Simulation summary

Within r2SCAN, PdAu (R3̄m) is found to have a volume of 16 Å³/atom.
3R-copper indium oxide (+3.6% shear strain between [0001] and [1-100]) was studied in LDA+U, where its theoretical smallest direct gap equals 1.288 eV.
Within PBEsol, tricobalt nitride (P6̄m2) is found to have a lowest optical phonon at the zone centre (negative if imaginary) of 138.3 cm⁻¹.
CoPt3O6 (Cmmm) (at 4 GPa) was studied in LDA+U (remark: not the ground state), where its magnetic moment equals 0.3 μB/atom.
2H-tungsten disulphide (P6₃/mmc) (+3.38% shear strain between [11-20] and [0001]) was studied in BEEF-vdW, where its energy relative to the unstrained cell equals 0.375 meV/atom and its shear stress equals 0.168 GPa.
SrSeF₆ (C2/m) was studied in r2SCAN, where its static dielectric constant equals 19.
Cd₄Se₂STe (Pm) was studied in revTPSS, where its energy of mixing from Cd4Se3Te and Cd4S3Te in the Pm structure equals 4.509 meV/atom.
Within B1WC, Cs₃PS₃ (R3m) is found to have a theoretical band gap of 3.4 eV.